DFT results

stack of α-In2Se3 (fourfold side down), α-In2Se3 (fourfold side up) and α-In2Se3 (fourfold side down) (bottom to top) in AbBcA BcAaB AbBcA stacking, sites labeled bottom to top, uppercase for anions and lowercase for cations by optB86b-vdW (remark: not checked against measurements) => vacuum-aligned VBM (upper-side vacuum) -6.374 eV, vacuum-aligned CBM (top-side vacuum reference) -6.000 eV
bare Mo(110) versus amorphous Al2O3 with 7.2 F per nm², initial uptake of MoOCl4 with no inhibitor, precursor supplied at 10 Pa by transition-state theory on optB88-vdW//r2SCAN+rVV10 (no better than guessing on published processes) (remark: r2SCAN+rVV10 missed its lab check on sticking probabilities; first steps on ideal surfaces, not a film's selectivity; one patch of a glass that a learned potential made; the limits are for a further step that takes 1 s or no time; the slab has a lower form; this approach missed its lab check on selectivity; uptake on Mo(110) may be too high) => lower limit of log10 of the uptake rate on Mo(110) over that on fluorinated Al2O3 (250 °C) 0.3, lower limit of log10 of the uptake rate on Mo(110) over that on fluorinated Al2O3 (400 °C) 1.2, lower limit of log10 of the uptake rate on Mo(110) over that on fluorinated Al2O3 (550 °C) 1.9, upper limit of log10 of the uptake rate on Mo(110) over that on fluorinated Al2O3 (250 °C) 9.3, upper limit of log10 of the uptake rate on Mo(110) over that on fluorinated Al2O3 (400 °C) 11.4, upper limit of log10 of the uptake rate on Mo(110) over that on fluorinated Al2O3 (550 °C) 12.7
atomistic model 3 of SiO$_{2}$ on the basal planes of 4H-SiC, C atom (bonded to 4 Si at 1.82 to 1.87 Å; 2.6 Å from the defect's centre; 1.5 Å into the 4H-SiC from the interface at the Si face (0001) of 4H-SiC) at a C dangling bond (backed by three Si, a C adatom on the hollow site) (charge 0; spin moment 1 μB; 0.4 Å into the amorphous SiO2 from the interface at the Si face (0001) of 4H-SiC) in a stack by PBEsol ΔSCF on HSE06 geometries (remark: atoms' shifts narrowly missed their lab check; one small model of the interface) => initial-state C 1s binding energy shift relative to the same atom in the defect-free structure 0.13 eV, contribution of final-state screening to the carbon 1s XPS shift compared with the same atom without the defect -0.08 eV
the gas-phase dissociative electron attachment e⁻ + AlMe(OEt) → Al(OEt) + CH3⁻ by PBE0-D3(BJ)//ωB97X-D3(BJ) (remark: not checked against measurements) => thermochemical threshold at 0 K 1.54 eV
Al$_{2}$O$_{3}$ (space group R$\bar{3}$c, no. 167), (10$\bar{1}$1) cleavage, corundum phase by r2SCAN (remark: this method missed its lab check; leaves out plastic flow and lattice trapping) => mode I Griffith fracture toughness 1.48 MPa m^0.5
amorphous Ga-Zn oxide (Ga:Zn = 5:1), O atom (bonded to 3 Ga at 1.86 to 1.91 Å), defect-free, quenched sample 2 by LAK on r2SCAN geometries (remark: such values missed their lab check; a learned potential made the glass) => ¹⁷O quadrupole coupling constant (C_Q) 5.36 MHz
the aqueous equilibrium [CoF(H2O)5]²⁺ ⇌ [CoF(OH)(H2O)4]⁺ + H⁺ by PBE0-D3(BJ)/SMD//B3LYP-D4 with 12 explicit outer waters (remark: the same calculation in ωB97M-V/SMD missed its lab check; the method's mean absolute error on like measurements is 2.2 log units) => acid dissociation constant (pKa) at 25 °C 2.6
fluorite-type PtAl2 (space group Fm-3m), r2SCAN structure by HSE06 => v$_{F}$ (Fermi-surface average) 12.4 ×10⁵ m/s
amorphous Ga-Zn mixed oxide with a molar Ga-to-Zn ratio of 2:1, Ga atom (bonded to 5 O; to 4 O without the defect; 2.83 Å from the defect) at interstitial H (charge -1; as a hydroxyl; nearest metals Zn at 2.4 Å, Zn at 2.5 Å, Zn at 2.6 Å, Zn at 2.8 Å and Ga at 2.8 Å) by HSE06 on r2SCAN geometries (remark: such values missed their lab check; a learned potential made the glass; metals trap two of the electrons, and in HSE06 such forms are almost never as stable as charge +1; includes a lasting rearrangement of the glass) => nuclear quadrupole coupling constant C_Q of ⁷¹Ga -15.4 MHz
isolated system of one neutral sulfur atom and one neutral titanium atom, lowest electronic state found, relative to the separated-atom limit by scalar-relativistic ωB97M-V (remark: not checked against measurements) => two-body interaction energy at 1 Å separation 70.31 eV, two-body interaction energy at 1.1 Å separation 44.45 eV, two-body interaction energy at 1.2 Å separation 28.58 eV, two-body interaction energy at 1.3 Å separation 17.34 eV, two-body interaction energy at 1.4 Å separation 9.400 eV, two-body interaction energy at 1.5 Å separation 4.097 eV
an isolated pair of neutral B and Ne atoms, lowest electronic state found, head-on collision, by centre-of-mass energy by scalar-relativistic PBE0 (remark: not checked against measurements) => r$_{min}$(E = 1000 eV) 0.2221 Å, r$_{min}$(E = 3000 eV) 0.1202 Å
monoclinic HfO2 (space group P21/c), Zr on Hf's site, charge -1, spin 1/2, about C1 symmetry, nucleus: Hf with 7 O at 2.05 to 2.25 Å, 5.77 Å from the atom with the most spin by r2SCAN on HSE06 geometries (remark: hardly checked against measurements for such a metal; the orbital term is left out, and may be large; the isotropic part lacks core polarization) => ¹⁷⁷Hf isotropic hyperfine parameter a$_{iso}$ 8.43 MHz, axial part (A∥ − A$_{iso}$)/2 of the ¹⁷⁷Hf hyperfine tensor -0.25 MHz